| Crystal | Space group | Case | Method | Remark | Electrical resistivity due to phonon scattering at 673 K, current along a [uOhm cm] | Phonon-limited electrical resistivity along b at 673 K [uOhm cm] | ρc(673 K), phonon-limited [uOhm cm] | Orientationally averaged phonon-limited resistivity at 673 K [uOhm cm] |
|---|---|---|---|---|---|---|---|---|
| Nb5B6 | Cmmm | with the a axis shorter than b | r2SCAN + Boltzmann transport | this method missed its lab check | 30.3 | 34.2 | 38.1 | 33.9 |